{"compound": "(101) surface of α-cristobalite SiO₂ with 4.9 Q³ silanols/nm²", "system": "band of the O-H stretch of hydrogen-bonded OH bonded to Si and Zr (one mode per cell) at the reacting site after the step O-SiMe3* + ZrCl4 → O-ZrCl3* + SiMe3Cl (earlier: SiMe3(NMe2) binds at O-H and loses NMe2 as HNMe2), lateral cell size 1.6 nm²", "method": "r²SCAN+rVV10", "remark": "such values missed their lab check in r2SCAN+rVV10; the product may have lower forms; rough for a hydrogen-bonded group", "Morse-estimated fundamental ν_01 [cm-1]": 3359}
{"compound": "4H-SiC(0001) with 1 ML of OH atop the surface Si atoms", "system": "band of the O-H stretch of weakly hydrogen-bonded OH bonded to Si (3 modes per cell) at the reacting site after the step O-H* + HfCl4 → O-HfCl3* + HCl, lateral cell size 1.0 nm²", "method": "r²SCAN+rVV10", "remark": "an idealized termination; the product may have lower forms; rough for a hydrogen-bonded group", "Morse-estimated fundamental ν_01 [cm-1]": 3495}
{"compound": "a-InGaZnO₄ (6.9 OH/nm²)", "system": "band of the O-H stretch of hydrogen-bonded OH bonded to Ga and In (one mode per cell) at the reacting site after the step O-H* + AlMe3 → O-AlMe2* + CH4, lateral cell size 1.2 nm²", "method": "r²SCAN+rVV10", "remark": "such values missed their lab check in r2SCAN+rVV10; one small patch, and a learned potential made the glass; the product may have lower forms; rough for a hydrogen-bonded group", "Morse-estimated fundamental ν_01 [cm-1]": 3203}
{"compound": "amorphous Si₃N₄ with surface NH₂ (4.3 nm⁻²) and NH (4.3 nm⁻²)", "system": "band of the antisymmetric N-H stretch of hydrogen-bonded NH2 bonded to Si (one mode per cell) at the reacting site before the step N-H* + SiMe3(NMe2) → N-SiMe3* + HNMe2, lateral cell size 1.2 nm²", "method": "r²SCAN+rVV10", "remark": "such values missed their lab check in r2SCAN+rVV10; one small patch, and a learned potential made the glass; rough for a hydrogen-bonded group", "Morse-estimated fundamental ν_01 [cm-1]": 3483}
{"compound": "zinc-blende ZnS(110) with 1 ML of H₂S (one per surface Zn), one-third dissociated into SH and H", "system": "band of the S-H stretch of weakly hydrogen-bonded SH2 bonded to Zn (the lower in wavenumber of 2 such; one mode per cell) at the reacting site before the step S-H* + MoO2Cl2 → S-MoO2Cl* + HCl, lateral cell size 1.2 nm²", "method": "r²SCAN+rVV10", "remark": "rough for a hydrogen-bonded group", "Morse-estimated fundamental ν_01 [cm-1]": 2172}